Calculated properties

Calculations on a substitutional silver impurity at the nickel site (Ag_Ni) (12-fold site) in tetragonal Ni5TiSi (P4/mmm, No. 123) (1 out of 20) with r2SCAN yield an energy of substitution of 1.80 eV.